DFT results

[r2SCAN-D4//ωB97X-D3(BJ)] reactant complex of the gas-phase reaction Zr(N(CH3)2)4 + SiH(NH2)3 → ZrH(N(CH3)2)3 + Si(NH2)3(N(CH3)2), singlet; second reactant: a molecular model of a hydride on nitride; surface modeled: silicon nitride (remark: not checked against measurements): enthalpy at 298 K relative to the separated reactants = -47.6 kJ/mol
[r2SCAN-D4//ωB97X-D3(BJ) (ωB97X-V for some structures)] post-reactive complex for WOF₄ + AlH(CH₃)₂ → WH(O)F₃ + Al(CH₃)₂F (ligand exchange, gas phase), singlet (remark: not checked against measurements): enthalpy at 298 K relative to the separated reactants = -166.5 kJ/mol